DFT results

With r²SCAN, we obtain for Ga3Ni8Sn10Zn3 in R3m a shear modulus of 41 GPa and an elastic modulus of 110 GPa. With r2SCAN+D4, we obtain for BiO2SSb in Pnma a shear modulus of 21 GPa and an elastic modulus of 51 GPa. Calculations on CaSiSr in P4/nmm with r2SCAN+rVV10 yield a shear modulus of 22 GPa and an elastic modulus of 54 GPa. With r2SCAN+rVV10, we obtain for BiS6Y3 in C2/m a shear modulus of 17 GPa and an elastic modulus of 44 GPa.